Computed values

Crystal; Space group; Method; Mean electron mass [electron masses]
orthorhombic LiDyZrS₄; Imma; r²SCAN; 0.56